Calculated properties

Crystal  Symmetry  Theory  ρ0λ along c [10⁻¹⁶ Ω m²]
tetragonal NiAl  P4/mmm, no. 123  revPBE  7.532